According to r²SCAN+rVV10, TlAlS2 (I-4m2, #119) has a volumetric mass density of 5.39 g/cm^3, a decomposition energy ΔE_d (compound minus competing phases) of 59 meV per atom and an energy of cohesion of 4.05 eV/atom.
At the PBEsol level, ScPt2Ga (P63/mmc, #194) shows an electrical resistivity of a square nanowire 8 nm wide at 300 K of 34.0 μΩ cm.
According to the Wannier-Mott model (on r²SCAN's masses and permittivity), RaCuTeF (P4/nmm, #129) has an exciton binding energy E_b (Wannier–Mott model) of 0.082 eV and an exciton Bohr radius (Wannier-Mott model) of 14.5 Å.
According to HSE06, NaTl2PO4 (P21/m, #11) has a calculated smallest direct band-gap energy E_g,dir of 4.19 eV.
According to HSE06+D3, LuTeCl (Pmmn, #59) has a calculated smallest direct band-gap energy E_g,dir of 2.00 eV, a volumetric mass density of 6.21 g/cm^3 and a decomposition energy ΔE_d (compound minus competing phases) of 46 meV per atom.
According to r²SCAN, of the electrons alone, Ti2O3(C2O4) (P-1, #2) has a Δn of 0.372 and a refr. index of 2.141.
According to r²SCAN+rVV10, SrIn4PbTe2 (Cmcm) has a degree of current spin polarization (negative when minority-spin dominated) of 0.0 %, a root mean square Fermi velocity of 9.32 10⁵ m/s, a ρ × λ of 27.8 10⁻¹⁶ Ω m², a best-axis resistivity scaling figure of merit ρ_0 × λ of 18.6 10⁻¹⁶ Ω m² and a plasma frequency maximized over polarization directions of 5.39 eV.
According to HSE06, MgPt3O6 (Cmmm, #65) has a magnetic moment of 0.00 Bohr magnetons per atom.